HSE06 on r²SCAN geometries predicts that Ge on Si's site at the perfect screw dislocation in Si in Fd-3m (Burgers vector 1/2⟨110⟩, line along ⟨110⟩, core structure: glide set, reconstructed with a double period, one defect per 15.4 Å of line) (remark: the same calculation in r2SCAN missed its lab check) has an Eb to the dislocation (Eb > 0 attractive), EF − E_VBM = 0.22 eV of 0.06 eV and an Eb to the dislocation (Eb > 0 attractive), EF − E_VBM = 0.95 eV of 0.06 eV.
HSE06 on r²SCAN geometries gives Ga-site As at a perfect (undissociated) screw dislocation in gallium arsenide in No. 216 (Burgers vector 1/2⟨110⟩, line along ⟨110⟩, core structure: glide set, reconstructed with a double period, one defect per 16.0 Å of line) (remark: the same calculation in r2SCAN missed its lab check in Si) an Eb to the dislocation (Eb > 0 attractive), EF − E_VBM = 0.17 eV of 1.29 eV and an Eb to the dislocation (Eb > 0 attractive), EF − E_VBM = 1.16 eV of 2.03 eV.
r2SCAN meta-GGA gives B_C at the C core of the 90° Shockley partial dislocation in silicon carbide in No. 216 (Burgers vector 1/6⟨112⟩, line along ⟨110⟩, glide plane (111), core structure: glide set, with the double-period reconstruction, one defect per 12.3 Å of line) (remark: this method missed its lab check in Si) an Eb to the dislocation (Eb > 0 attractive), EF − E_VBM = 0.52 eV of 2.00 eV and an Eb to the dislocation (Eb > 0 attractive), EF − E_VBM = 1.72 eV of 1.42 eV.
r2SCAN meta-GGA predicts that Fe_In at the In core of the 30° Shockley partial dislocation in indium phosphide in No. 216 (Burgers vector 1/6⟨112⟩, line along ⟨110⟩, glide plane (111), core structure: glide set, with its core atoms paired along the line, one defect per 16.7 Å of line) (remark: this method missed its lab check in Si; includes the potential of a charged line, which depends on the cell) has an Eb to the dislocation (Eb > 0 attractive), EF − E_VBM = 0.56 eV of 0.65 eV and an Eb to the dislocation (Eb > 0 attractive), EF − E_VBM = 1.01 eV of -0.03 eV.
dielectric-dependent r²SCAN hybrid on r²SCAN geometries gives Ga on Al's site at the perfect basal screw dislocation in AlN in P63mc (Burgers vector 1/3⟨11-20⟩, line along ⟨11-20⟩, core structure: shuffle set, in the middle of a six-membered ring, one defect per 12.4 Å of line) (remark: the same calculation in r2SCAN missed its lab check in Si) a defect–dislocation binding energy for q = 0, positive for attraction of 0.22 eV.